* α-quartz SiO2 in P3221, B on Si's site: r2SCAN with HSE06 band edges + a polaron self-interaction correction (remark: such peaks were too low in GaN; this method missed its lab check on levels) PL peak position for radiative electron capture by the 0 charge state 2.25 eV
* pristine (001) facet of m-HfO2, Cl atom (bonded to Ti, and to Hf of the surface) of intact adsorbed TiCl4, at a coverage of 0.95/nm²: r2SCAN ΔSCF on r2SCAN+rVV10 geometries (remark: its lab check passed, but had no case like this; the surface is metastable, as it has a lower form; at best metastable, as a reacted form is lower) Cl 2p3/2 BE (vs. E_vac of the adsorbate-free surface, one-point calibration to experiment) 204.91 eV